First-principles data

1. CuInP<sub>2</sub>Se<sub>6</sub> monolayer with the CuInP<sub>2</sub>S<sub>6</sub> prototype structure, at +2% biaxial strain, uniform polarization reversal at fixed lattice, starting with the dipole pointing up, s is the path length over all atoms: r2SCAN+rVV10 (remark: not checked against measurements) height of the mobile cation above the layer's middle at s = 0.24 Å 1.09 angstrom, height of the mobile cation above the layer's middle at s = 0.49 Å 0.86 angstrom, height of the mobile cation above the layer's middle at s = 0.75 Å 0.64 angstrom, height of the mobile cation above the layer's middle at s = 1.07 Å 0.37 angstrom, height of the mobile cation above the layer's middle at s = 1.34 Å 0.17 angstrom, height of the mobile cation above the layer's middle at s = 1.59 Å 0.00 angstrom